compound	space group	system	method	remark	result	experiment
Sn5C2Si3	Imm2, #44	-	r2SCAN	-	volumetric mass density 5.071 g cm⁻³; average nearest-neighbor distance ⟨d_NN⟩ 2.395 Å; length of lattice vector a 3.851 Å; b 4.048 Å; length of lattice vector c 29.49 Å; average C-site bond length (4 nearest neighbors) 2.203 Å	-
MnCu4ZnGaSn	P4/mmm, #123	-	PBEsol	-	volumetric mass density 8.611 g cm⁻³; average nearest-neighbor distance ⟨d_NN⟩ 2.571 Å; length of lattice vector a 4.284 Å; length of lattice vector c 5.915 Å; average Sn-site bond length (12 nearest neighbors) 2.779 Å	-
Nb2Ti3Si4	P21/c	-	r2SCAN	-	volumetric mass density 5.395 g cm⁻³; average nearest-neighbor distance ⟨d_NN⟩ 2.495 Å; length of lattice vector a 6.674 Å; b 6.657 Å; length of lattice vector c 6.479 Å; angle between the a and c axes of the conventional cell 109.2 deg	-
RbKCuP	P21/m	-	HSE06	-	volumetric mass density 3.231 g cm⁻³; average nearest-neighbor distance ⟨d_NN⟩ 2.822 Å; length of lattice vector a 6.122 Å; b 5.908 Å; length of lattice vector c 6.529 Å; angle between the a and c axes of the conventional cell 107.5 deg	-
Zr4Ru	R-3m, #166	-	r2SCAN	-	volumetric mass density 7.530 g cm⁻³; average nearest-neighbor distance ⟨d_NN⟩ 2.796 Å; length of lattice vector a 4.859 Å; length of lattice vector c 15.07 Å; average distance from the Zr site to its first coordination shell 3.106 Å	-
RuIrNi4Si6	Pmm2, #25	-	r2SCAN	-	volumetric mass density 8.020 g cm⁻³; average nearest-neighbor distance ⟨d_NN⟩ 2.343 Å; length of lattice vector a 2.930 Å; b 3.378 Å; length of lattice vector c 14.57 Å; average Ir-site bond length (12 nearest neighbors) 2.661 Å	-
Zr2NbGe2	P4/mbm, #127	-	r2SCAN	-	volumetric mass density 7.545 g cm⁻³; average nearest-neighbor distance ⟨d_NN⟩ 2.658 Å; length of lattice vector a 6.983 Å; length of lattice vector c 3.797 Å; average Zr-site bond length (6 nearest neighbors) 2.813 Å	-
WMoO6	P3m1	P3m1 order with 33% unlike pairs	HSE06	-	volumetric mass density 5.577 g cm⁻³; average nearest-neighbor distance ⟨d_NN⟩ 1.763 Å; length of lattice vector a 5.389 Å; length of lattice vector c 13.35 Å	-
AgH4WNO4	I-4, #82	-	HSE06+D3	-	volumetric mass density 4.025 g cm⁻³; average nearest-neighbor distance ⟨d_NN⟩ 1.502 Å; length of lattice vector a 7.161 Å; length of lattice vector c 6.013 Å; average distance from the O site to its first coordination shell 1.785 Å	-
Pb3Ge2SSe4	R3m, #160	-	r2SCAN	-	volumetric mass density 7.020 g cm⁻³; average nearest-neighbor distance ⟨d_NN⟩ 2.840 Å; length of lattice vector a 4.156 Å; length of lattice vector c 52.89 Å; average Ge-site bond length (6 nearest neighbors) 2.864 Å	-
CeLi2In	P4/mmm, #123	ordered, space group P4/mmm, 67% unlike pairs	PBEsol	-	volumetric mass density 5.381 g cm⁻³; average nearest-neighbor distance ⟨d_NN⟩ 3.000 Å	-
MoSn2S3Se3	R3, #146	-	r²SCAN+rVV10	-	volumetric mass density 5.182 g cm⁻³; average nearest-neighbor distance ⟨d_NN⟩ 2.507 Å; length of lattice vector a 6.530 Å; length of lattice vector c 17.35 Å; average Mo-site bond length (6 nearest neighbors) 2.487 Å	-
Ti5ZnCd2	I4/mmm	-	r2SCAN	-	volumetric mass density 6.371 g cm⁻³; average nearest-neighbor distance ⟨d_NN⟩ 2.812 Å; length of lattice vector a 3.976 Å; length of lattice vector c 17.46 Å; average Cd-site bond length (12 nearest neighbors) 2.995 Å	-
Hf3ZrS8	R-3m, #166	-	rev-vdW-DF2	-	volumetric mass density 5.392 g cm⁻³; average nearest-neighbor distance ⟨d_NN⟩ 2.545 Å; length of lattice vector a 7.256 Å; length of lattice vector c 17.90 Å; average Zr-site bond length (6 nearest neighbors) 2.564 Å	-
In7P4As3	R3m, #160	ordered, space group R3m, 43% unlike pairs	HSE06	-	volumetric mass density 5.098 g cm⁻³; average nearest-neighbor distance ⟨d_NN⟩ 2.574 Å; length of lattice vector a 4.232 Å; length of lattice vector c 72.60 Å	-
double perovskite Ca2LaNbO6	-	-	r2SCAN	-	volumetric mass density 4.847 g cm⁻³; average nearest-neighbor distance ⟨d_NN⟩ 2.099 Å; length of lattice vector a 5.654 Å; b 5.999 Å; length of lattice vector c 9.957 Å; angle between the a and c axes of the conventional cell 124.1 deg	-
Pb3Sn3S2Te4	P4mm, #99	-	r2SCAN	-	volumetric mass density 6.810 g cm⁻³; average nearest-neighbor distance ⟨d_NN⟩ 2.955 Å; length of lattice vector a 4.469 Å; length of lattice vector c 18.95 Å; average distance from the Sn site to its first coordination shell 3.145 Å	-
Hg2CdSn2S5	R3m, #160	-	r2SCAN	-	volumetric mass density 6.812 g cm⁻³; average nearest-neighbor distance ⟨d_NN⟩ 2.779 Å; length of lattice vector a 3.983 Å; length of lattice vector c 48.51 Å; average Hg-site bond length (6 nearest neighbors) 2.804 Å	-
La10Ag8ZnPt	I4/mmm	-	r2SCAN	-	volumetric mass density 7.654 g cm⁻³; average nearest-neighbor distance ⟨d_NN⟩ 3.258 Å; length of lattice vector a 5.350 Å; length of lattice vector c 38.09 Å; average Pt-site bond length (8 nearest neighbors) 3.203 Å	-
Pt4FeZn3	I4/mmm, #139	-	r2SCAN	-	volumetric mass density 15.12 g cm⁻³; average nearest-neighbor distance ⟨d_NN⟩ 2.660 Å; length of lattice vector a 4.019 Å; length of lattice vector c 14.05 Å; average Fe-site bond length (12 nearest neighbors) 2.717 Å	-
Ca8Te3SeCl8	C2/m, #12	-	r2SCAN	-	volumetric mass density 3.124 g cm⁻³; average nearest-neighbor distance ⟨d_NN⟩ 2.823 Å; length of lattice vector a 13.14 Å; b 12.41 Å; length of lattice vector c 7.188 Å; angle between the a and c axes of the conventional cell 104.8 deg	-
TiCo4Al3	P4/mmm, #123	-	r2SCAN	-	volumetric mass density 6.488 g cm⁻³; average nearest-neighbor distance ⟨d_NN⟩ 2.475 Å; length of lattice vector a 5.651 Å; length of lattice vector c 2.922 Å; average Co-site bond length (8 nearest neighbors) 2.475 Å	-
Ca3Ag2Sn	P4/mmm, #123	-	r2SCAN	-	volumetric mass density 4.844 g cm⁻³; average nearest-neighbor distance ⟨d_NN⟩ 3.216 Å; length of lattice vector a 3.701 Å; length of lattice vector c 11.38 Å; average Sn-site bond length (8 nearest neighbors) 3.297 Å	-
CsK4LiBi2	P3m1, #156	-	r2SCAN	-	volumetric mass density 3.352 g cm⁻³; average nearest-neighbor distance ⟨d_NN⟩ 3.398 Å; length of lattice vector a 6.168 Å; length of lattice vector c 10.74 Å; average distance from the K site to its first coordination shell 3.838 Å	-
MgTe	Fm-3m	-	HSE06+D3	-	volumetric mass density 4.943 g cm⁻³; average nearest-neighbor distance ⟨d_NN⟩ 2.944 Å; length of lattice vector a 5.888 Å; shortest interatomic distance involving Mg 2.944 Å	MgTe (wurtzite, P63mc): density = 3.85 g/cm³
C6H7BrO3	P1, #1	-	HSE06+D3	-	volumetric mass density 2.007 g cm⁻³; average nearest-neighbor distance ⟨d_NN⟩ 1.197 Å; length of lattice vector a 5.598 Å; b 5.656 Å; length of lattice vector c 6.143 Å; average distance from the Br site to its first coordination shell 1.930 Å	-
CrCo12Sn3	P4/mmm, #123	-	PBEsol	doubtful	volumetric mass density 9.784 g cm⁻³; average nearest-neighbor distance ⟨d_NN⟩ 2.503 Å; length of lattice vector a 3.624 Å; length of lattice vector c 14.41 Å; average Co-site bond length (12 nearest neighbors) 2.559 Å	-
Ga2Sb2Se3Te3	P2/m	-	r²SCAN+D3(BJ)	-	volumetric mass density 6.115 g cm⁻³; average nearest-neighbor distance ⟨d_NN⟩ 2.696 Å; length of lattice vector a 7.019 Å; b 3.985 Å; length of lattice vector c 9.936 Å; angle between the a and c axes of the conventional cell 101.5 deg	-
Ti3Nb2Cr2	C2/m, #12	-	r2SCAN	-	volumetric mass density 6.615 g cm⁻³; average nearest-neighbor distance ⟨d_NN⟩ 2.616 Å; length of lattice vector a 10.04 Å; b 3.091 Å; length of lattice vector c 7.121 Å; angle between the a and c axes of the conventional cell 100.1 deg	-
CuAg3Al3	R3m	-	r2SCAN	-	volumetric mass density 7.045 g cm⁻³; average nearest-neighbor distance ⟨d_NN⟩ 2.697 Å; length of lattice vector a 2.874 Å; length of lattice vector c 46.26 Å; average Cu-site bond length (12 nearest neighbors) 2.755 Å	-
C10H12As2O8S2	P-1, #2	-	r²SCAN+D3(BJ)	-	volumetric mass density 2.215 g cm⁻³; average nearest-neighbor distance ⟨d_NN⟩ 1.209 Å; length of lattice vector a 6.692 Å; b 7.809 Å; length of lattice vector c 8.437 Å; average distance from the As site to its first coordination shell 1.899 Å	-
HfZrMo6N8	Fmmm, #69	-	r2SCAN	-	volumetric mass density 9.283 g cm⁻³; average nearest-neighbor distance ⟨d_NN⟩ 2.124 Å; length of lattice vector a 6.568 Å; b 8.733 Å; length of lattice vector c 11.94 Å; average Mo-site bond length (6 nearest neighbors) 2.212 Å	-